Simulation summary

When the recoil ejection of SiF from the surface of F-substituted H:Si(100)-(2×1) (1.7 F/nm² replacing H, originally one H per dimer atom) (recoil group: whole SiF, direction: outward normal, Si-Si bonds to surface: 3, depth of group's Si below highest atom: 1.51 Å, cell: 1.18 nm², temperature: 0 K) is calculated with HSE06 on r²SCAN geometries (remark: the same calculation in r2SCAN missed its lab check on differences between elements' cohesive energies), the frozen-fragment dissociation energy for loss of neutral SiF is 6.47 eV.